DFT results

At the r2SCAN level, Cd on B's site at the B core of the 30° Shockley partial in BAs (F-43m) (Burgers vector 1/6⟨112⟩, line along ⟨110⟩, glide plane (111), core structure: glide set, with its core atoms paired along the line, one defect per 13.5 Å of line) (remark: this method missed its lab check in Si; includes the potential of a charged line, which depends on the cell) shows a binding energy to the dislocation (positive if they attract, Fermi level 0.11 eV above the valence band) of 1.44 eV and a binding energy to the dislocation (positive if they attract, Fermi level 0.7 eV above the valence band) of 1.03 eV.

According to r2SCAN+rVV10, the ligand transfer F* + HI → I* + HF, which hands I to a top Ga atom (originally bonded to 5 F) on GaF3(01-12), fivefold site (surface unit cell of 2.01 nm²) (remark: the saddle may be that of another motion) has a zero-point correction to the activation barrier (from the adsorbed state) of 0.06 eV and a zero-point correction to the transition-state energy (relative to the separated reactants) of 0.11 eV.